* O vacancy with added H near the amorphous Al2O3/amorphous InGaZnO4 interface, z = 0.4 Å into amorphous Al2O3, with z = 0 at interface 2: HISS (remark: one site in one model; one charge is only metastable; the passivant doesn't stay bonded at the defect; the defect moves or rebonds away from this site; includes a wider rearrangement of the stack; an unsure charge correction; its depth differs with its charge; the same calculation in HSE06 missed its lab check) Fermi level above the amorphous InGaZnO4 VBM at which charge states +3 and +2 have equal formation energy 5.66 eV, Fermi level above the amorphous InGaZnO4 VBM at which charge states +3 and +1 have equal formation energy 4.15 eV